Calculated properties

At the PBE+U level, rhombohedral DyCo3B4O12 (space group R32) shows a formation energy of -2.37 eV per atom.

According to r²SCAN, cubic BaSrTiZrO6 (space group F-43m) (remark: doubtful: it includes the strain energy of another functional's geometry) has a formation energy of -3.52 eV per atom.